Computed values

Calculations on Ti2FeIr2PdZnGa (space group I212121) (+2.4% uniaxial strain along [100]) with vdW-DF2 yield a DOS near EF (about ±0.4 eV) of 0.472 states/eV per atom, a spin polarization near the Fermi level of 6.07 % and a maximum local spin moment of 0.123 Bohr magnetons.
Calculations on In2AlCu3Co6 (space group C2/m) with PBEsol yield a DOS near EF (about ±0.4 eV) of 1.131 states/eV per atom, a spin polarization near the Fermi level of -68.52 %, a VRH shear modulus G of 63.00 GPa, a Young's modulus E in the Hill approximation of 167.5 GPa, a maximum local spin moment of 1.323 Bohr magnetons and a Poisson's ratio (Voigt–Reuss–Hill average) of 0.330.
With PBEsol, we obtain for Zn4FeSc2Ge2 (space group I4/mmm) (spin-polarized, FM) a DOS near EF (about ±0.4 eV) of 0.473 states/eV per atom, a spin polarization near the Fermi level of -28.11 % and a maximum local spin moment of 2.139 Bohr magnetons.
With r2SCAN, we obtain for Fe6TiGe4Si2 (space group P6/mmm) (+1.5% [1-100] uniaxial strain) (remark: doubtful: the run may have ended in a false, metastable or unconverged electronic or spin state) a DOS near EF (about ±0.4 eV) of 0.536 states/eV per atom and a maximum local spin moment of 2.405 Bohr magnetons.
Calculations on ZnHg3P8 (space group C2/m) (+0.75% biaxial strain in the (100) plane) with HSE06+D3(BJ) (remark: doubtful: a label or description may not fit the structure that was computed) yield a DOS near EF (about ±0.4 eV) of 0.131 states/eV per atom.
Calculations on Mn2NbZr (space group I41/amd) (spin-polarized, FM) with BEEF-vdW yield a DOS near EF (about ±0.4 eV) of 0.863 states/eV per atom, a spin polarization near the Fermi level of -16.72 % and a maximum local spin moment of 0.255 Bohr magnetons.
With MGGAC, we obtain for W3NbSe5Te3 (space group P3m1) (-3% [0001] uniaxial strain) a DOS near EF (about ±0.4 eV) of 0.218 states/eV per atom.
Calculations on Pt2La3CaSi2 (space group P-1) with HSE06 yield a DOS near EF (about ±0.4 eV) of 0.526 states/eV per atom.
Calculations on In3AsSb2 (space group P-3m1) (33% unlike-species pairs, P3m1 ordering) with HSE06 (remark: doubtful: a label or description may not fit the structure that was computed) yield a DOS near EF (about ±0.4 eV) of 0.432 states/eV per atom.
Calculations on Os3FeTa12 (space group I4/mmm) with BEEF-vdW yield a DOS near EF (about ±0.4 eV) of 0.585 states/eV per atom, a spin polarization near the Fermi level of 12.55 % and a maximum local spin moment of 1.322 Bohr magnetons.
With TPSS, we obtain for VScNO (space group P4/mmm) a DOS near EF (about ±0.4 eV) of 0.345 states/eV per atom and a maximum local spin moment of 2.132 Bohr magnetons.
With HSE06, we obtain for Ni2Pt4RuMnFe4 (space group P4mm) a DOS near EF (about ±0.4 eV) of 0.333 states/eV per atom, a spin polarization near the Fermi level of -31.18 % and a maximum local spin moment of 4.226 Bohr magnetons.